DFT results

crystal, case, theory, remark, out-of-plane separation Δz between the film's outermost cations and the electrode's terminating plane [Å], buckling of the first electrode layer [Å], Bader charge per unit area of the electrode half nearer the interface [e/nm²], mean O Bader charge (outermost O sites of the film) [e], greatest out-of-plane protrusion of the film's O atoms past its interfacial cation layer [Å]
"shorted FeCAP made of (001)-oriented Pca21 Hf₀.₅Zr₀.₅O₂ and (111)-oriented, titanium-terminated TiN electrodes", "8 cation planes thick, ordered alloy, rock-salt TiN strained to fit the film, abrupt single-domain model, polarization counted from cubic fluorite, with 1/2 H added for each outermost cation at its top interface, polarized toward the top interface, at the interface that the polarization points away from", r2SCAN+rVV10, not checked against measurements, 2.79, 0.15, 6.22, -1.40, 1.69